Simulation summary

At the r2SCAN+rVV10 level, ordered Hg0.75Zn0.25Se (I-42m) shows a n(Hg 5d) per atom summed over filled states of 10, an occupied Hg 5d band center relative to the Fermi level of -6.60 eV, a n(Zn 3d) per atom summed over filled states of 10, an occupied Zn 3d band center relative to the Fermi level of -6.68 eV, a n(Se 4p) per atom summed over filled states of 5.0 and an occupied Se 4p band center relative to the Fermi level of -2.59 eV. At the r²SCAN level, LaRh2GeSi (I4mm) shows a n(Ge 4s) per atom summed over filled states of 1.3, an occupied Ge 4s band center relative to the Fermi level of -9.39 eV, a n(Ge 4p) per atom summed over filled states of 2.7, an occupied Ge 4p band center relative to the Fermi level of -3.57 eV, a n(Si 3p) per atom summed over filled states of 2.6 and an occupied Si 3p band center relative to the Fermi level of -3.81 eV. At the r²SCAN level, Sr6ZnGa3 (P2_1/m) shows a n(Zn 3d) per atom summed over filled states of 10, an occupied Zn 3d band center relative to the Fermi level of -7.14 eV, a n(Ga 4s) per atom summed over filled states of 1.5, an occupied Ga 4s band center relative to the Fermi level of -5.73 eV, a n(Ga 4p) per atom summed over filled states of 3.1 and an occupied Ga 4p band center relative to the Fermi level of -1.21 eV. According to r2SCAN+rVV10, GaSe2 (P-1) has a n(Ga 4s) per atom summed over filled states of 1.0, an occupied Ga 4s band center relative to the valence band maximum of -7.59 eV, a n(Ga 4p) per atom summed over filled states of 1.7, a n(Se 4p) per atom summed over filled states of 4.3 and an occupied Se 4p band center relative to the valence band maximum of -3.17 eV.